| Crystal | Symmetry | Theory | Volume [Å³/atom] |
|---|---|---|---|
| trigonal CaMn$_{2}$As$_{2}$ | P-3m1 | r²SCAN+rVV10 | 21 |
| tetragonal ordered Cs$_{0.5}$Li$_{0.5}$Cl | P4/nmm | DFT-HSE06 | 29 |